Calculated properties

Task: estimate the r2SCAN meta-GGA result for a phosphorus atom occupying a nitrogen lattice site (P(N)) in BiSnSc4N2 in P-6m2, #187 (1 in 8).
Answer: length of lattice vector a 3.390 Å, unit-cell edge length c 14.41 Å, average nearest-neighbor distance at the 6-coordinate dopant site 2.456 Å and change in cell volume per atom 3.417 %